DFT results

| compound | system | theory | remark | onset energy of the oxygen K-edge NEXAFS spectrum at the 0.25 Mb level [eV] | center of mass of the O K-edge XAS spectrum between 528 and 548 eV [eV] | energy of the 1st of 2 peaks in the oxygen K-edge X-ray absorption spectrum [eV] | O K-edge photoabsorption peak location (no. 2 of 2) [eV] |
|---|---|---|---|---|---|---|---|
| amorphous InGaZnO4 (cooled at 270 K/ps) | O atom (neighbours Ga at 1.85 Å (which has 4 O), Zn at 1.91 Å (4 O), Zn at 1.97 Å (4 O)), defect-free, quenched sample 1, 1 eV broadening, energy scale calibrated to ZnO's measured peak | LAK with a full core hole on r²SCAN geometries | such values missed their lab check; a learned potential made the glass | 531.53 | 538.30 | 535.4 | 540.7 |